With PET-OMat-S (machine-learned potential), we obtain for GaInTa4 in No. 12 an energy of formation of 0.02 eV/atom.
Calculations on CuCo3 in No. 44 with r2SCAN-L yield a net moment of 1.22 μB/atom.
With LDA, we obtain for BiGaInCoLa in No. 47 (superlattice with 1/1 periodicity) a volume of 22.7 Å³/atom.
With GGA-PBEsol, we obtain for Au3Ag3In2Sb2 in No. 25 (superlattice with 1/1 periodicity) a volume of 20.4 Å³/atom.
With LDA, we obtain for Al2YLaO6 in No. 123 (superlattice with 1/1 periodicity) an energy of formation of -3.68 eV/atom.
Calculations on Hf2Ti2Te3Se3 in P-1 (2 + 2 superlattice) with HSE yield a largest spin moment on one atom of 0.938 μB.
With PET-OMat-S (machine-learned potential), we obtain for ZnAuPt2Sr2Ba2 in No. 156 (superlattice with 4/4 periodicity) an energy of formation of -0.60 eV/atom.
Calculations on YSrO2I in No. 107 with HSE yield a volume of 22.8 Å³/atom.
With HSE, we obtain for Ga4Se4TeS in No. 44 (superlattice with 1/1 periodicity) a median energy of the optical transitions of 6.350 eV.
With vdW-DF-C09, we obtain for paramontroseite VO2 a theoretical band gap of 0.00 eV. In the lab, VO2 (P21/c) shows a band gap of 0.6 eV (298 K).
Calculations on LaCaTeSe in No. 123 (superlattice with 3/3 periodicity) with MVS yield a theoretical band gap of 0.00 eV.
With GGA-PBEsol, we obtain for L12 Co3Ta a density of states within about 0.4 eV of the Fermi level of 1.085 states/eV per atom.
With MACE-MPA-0 (machine-learned potential), we obtain for SnCsClBr2 in No. 38 an energy of formation of -1.45 eV/atom.
Calculations on InAgSTe in No. 160 with HSE (remark: doubtful: it includes the strain energy of another functional's geometry) yield an energy of formation of -0.30 eV/atom.
Calculations on 2H-Au with HISS yield a density of states within about 0.4 eV of the Fermi level of 0.233 states/eV per atom, a shear modulus (Hill average) of 31.40 GPa, a Young's modulus (Hill average) of 88.01 GPa, an elastic constant C11 of 198.6 GPa, an elastic constant C12 of 139.0 GPa and an elastic constant C13 of 112.5 GPa. In the lab, Au (Fm-3m) shows a shear modulus of 27 GPa (polycrystal, pure, annealed). In the lab, Au (fcc, Fm-3m) shows a Young's modulus of 79 GPa.
With r2SCAN+D3(BJ), we obtain for Sn2AuCuCa in No. 13 (superlattice with 2/2 periodicity) an energy of formation of -0.42 eV/atom.